Calculated properties

Sn2ScBiSb2Te8, two-dimensional structure by GGA-PBE (remark: doubtful: it includes the strain energy of another functional's geometry) -> mixing enthalpy ΔH_mix with respect to SnBiSbTe4 and SnScSbTe4 in the same 2D structure 2.239 meV atom⁻¹